First-principles data

[r2SCANh] Sc2Se2S in #12: computed band gap = 1.57 eV
[DD-r2SCANH with spin-orbit coupling] Sr7Al4O12Te in #123: computed band gap = 2.26 eV
[r2SCAN+rVV10] ordered Cs0.5Na0.5LuTe2 in #63: computed band gap = 1.43 eV
[HSE06] Tm2V2O7 in #227 (remark: 4f levels left out): computed band gap = 2.06 eV